Simulation summary

compound; space group; method; result
boron nitride (BN); P6_3/mmc, hexagonal; r2SCAN+rVV10; net magnetization 0.00 μ_B/atom
As2Te2S; R-3m, rhombohedral; optB86b-vdW; ΔEf -0.07 eV atom⁻¹